DFT results

tetragonal RuGeSi (0 0 1) in No. 129, 5.4-Å-thick slab | DFT-PBEsol | electron work function: 4.9 eV
triclinic SrHgAs2O7 in No. 2 | GW (G₀W₀@r²SCAN) | calculated largest spacing between adjacent energy levels near the Fermi level: 3.607 eV | calculated energy gap between occupied and unoccupied states: 3.607 eV
eta2-AlCu in C2/m, Sn substituting for Cu (site 3 of 3), 1 in 15 | DFT-PBEsol (remark: doubtful) | substitution energy: 2.6 eV
orthorhombic Bi2Se2ICl in No. 31 | HSE06@PBE | calculated VBM–CBM gap: 2.2 eV
orthorhombic Zr2Co2Al (0 1 0) in No. 71, 15.6-Å-thick slab | SevenNet-l3i5 (machine-learned potential) | surface formation energy: 2.0 J/m2
LaCrF6 in Fm-3m, neutral Cr-on-La antisite, 32-atom cell, from the pure elements | DFT-PBEsol | formation enthalpy: 8.9 eV
theta-Al2O3, Al-site Mo (6-fold site), substituted fraction x = 1/12 | DFT (r2SCAN) | M_tot per cell: 3 μ_B
rhombohedral KLuO2 in No. 166 | hybrid DFT (HSE06) | calculated VBM–CBM gap: 5.4 eV